We ran r2SCAN on r2SCAN+rVV10 geometries on a Ga atom (bonded to 3 C, and to O of the surface) of intact adsorbed GaMe3 on TiN(111), with a full layer of O in the places of the next N, and H on one O in three (coverage 1.08 per nm²) (remark: an idealized termination) and found that its Bader charge of Ga (ground state) is 1.36 e. When an O atom (bonded to 4 In; 3.76 Å from the defect) at an O vacancy holding one H (charge +1; as H on metal; the missing O was bonded to 1 In and 2 Zn; nearest metals In at 1.8 Å, Zn at 2.1 Å, Zn at 2.7 Å, In at 3.6 Å and In at 3.6 Å) in non-crystalline In-Zn oxide of metal composition In:Zn = 5:1 is calculated with LAK on r2SCAN geometries (remark: such values missed their lab check; a learned potential made the glass), the quadrupole coupling C_Q of ¹⁷O is -1.88 MHz. When polar orthorhombic (Pca21) HfO2 with C on 3.12% of the cation sites (0 GPa, Hf31CO64 quasirandom supercell, single configuration) is calculated with HSE06 on r2SCAN+rVV10 geometries (remark: not checked against measurements), the calculated band gap (counting any defect levels) is 5.5 eV. When rutile TiO2 with 2 Al for Ti and 1 O vacancy in 16 formula units (lowest arrangement found, (110) film clamped to the lattice of IrO2, space group Cm) is calculated with r2SCAN+rVV10 (remark: not checked against measurements; the rutile cell can't hold a distortion that may lower it; for one orientation of the dopants), the strain energy relative to the stress-free cell is 149.4 meV per formula unit, the mean in-plane stress (positive if tensile) is 9.3 GPa, the strain imposed on the film's plane through the basal lattice constant (positive if tensile) is -2.07 % and the strain imposed on the film's plane through lattice constant c (positive if tensile) is 7.48 %.